Calculated properties

1. GaAs in R$\bar{3}$m, neutral Ga antisite on the As site, 28-atom cell, As-rich: DFT-r2SCAN defect formation energy 2.14 eV
2. Li$_{2}$Au$_{3}$Sn in C2/m: DFT-PBE density of states within about 0.2 eV of the Fermi level 0.277 states/eV per atom
3. PdTeSe in P3m1, P atom occupying a Se lattice site, 25% P: DFT (LDA) density of states within about 0.4 eV of the Fermi level 0.394 states/eV per atom
4. CsRbPdCl$_{6}$ in F$\bar{4}$3m, neutral vacant Cl site, 36-atom cell: DFT-r2SCAN (remark: doubtful) net spin moment of the cell 0.998 μB